Simulation summary

Formula, Space group, Case, Method, Remark, Result, experiment
manganese diboride, P6/mmm, "neutral manganese vacancy, B-rich environment, 24 atoms per supercell", PBEsol, -, formation energy 0.5 eV, -
CuAu-I-type GaAs0.5Sb0.5, -, -, r2SCAN, -, lattice constant a 4.173 Å; lattice constant c 5.909 Å, -
stishovite (silicon dioxide), -, "(110) face, 5.9 Å thick film", non-SCC DFTB (tight binding), -, surface energy 0.6 J/m2, "SiO2 (amorphous, fused silica): mean surface energy = 0.3 J/m² (approximate, solid-vapour)"
BiSb5Ni6, R32, -, PBE, doubtful: it includes the strain energy of another functional's geometry, formation energy -0.2 eV/atom, -